{"formula": "Cu", "sg": "Fm-3m, No. 225", "case": "cleavage along a (100) plane doped with Pd at Cu sites, 1 Pd per 4 primitive in-plane unit cells (planar density 3.92 × 10¹⁴ cm⁻²), electrically neutral cell, fracture plane between layers initially 1.79 Å apart", "xc": "RPBE on rescaled r²SCAN geometries", "remark": "not checked against measurements", "rigid ΔW_sep per Pd atom (doped minus pure crystal) [eV]": 0.00, "ideal cleavage strength (rigid separation, estimated at the opening where the r2SCAN stress peaks) [GPa]": 18.6, "estimated change in peak cohesive stress (σ_max − σ_max,pure)/σ_max,pure at the r2SCAN peak-traction opening [%]": 2.0}
{"formula": "TaN", "sg": "P-6m2, No. 187", "case": "cleavage along a (10-10) plane doped with Pd at Ta sites, WC-type, Pd at 2.95 atoms/nm² (1 per 4 primitive cells of the plane), neutral cell, cleavage between planes 1.70 Å apart, N outermost on one fracture face and Ta on the other", "xc": "PBEsol on rescaled r²SCAN geometries", "remark": "not checked against measurements; may be of another magnetic state", "rigid ΔW_sep per Pd atom (doped minus pure crystal) [eV]": -3.90, "ideal cleavage strength (rigid separation, estimated at the opening where the r2SCAN stress peaks) [GPa]": 43.7, "estimated change in peak cohesive stress (σ_max − σ_max,pure)/σ_max,pure at the r2SCAN peak-traction opening [%]": -30.5}